Calculated properties

With HSE06, we obtain for the (100) surface of MnCr2WO8 in Cmmm (9.5 Å film) (remark: not the ground state; doubtful: it includes the strain energy of another functional's geometry) a surface energy of 1.37 J/m².